DFT results

PBE gives rhombohedral Sc₂AlBiO₆ [R3, rhombohedral] (R3 atomic arrangement with 38% mixed pairs) (remark: doubtful: it includes the strain energy of another functional's geometry) an E_rel (reference: R3 ordering, 100% unlike pairs) of -10.59 meV/atom.